r2SCAN meta-GGA gives Ti substituting for Si at the (113) twin boundary in C54 TiSi2 (substituting on the most compressed Si site, one antisite atom per 0.72 nm², with a the shortest axis and c the longest) (remark: not checked against measurements; the antisite atom relaxes over 1 Å off that site) a solute binding energy relative to a substitutional site in bulk TiSi2, negative if bound of 0.42 eV. HSE06 hybrid DFT gives an isolated Au adatom on a freestanding 2H-phase WS2 monolayer biaxially stretched by 4% (remark: not checked against measurements) a neutral-state formation energy with face-centred cubic gold as the reference phase of 2.51 eV.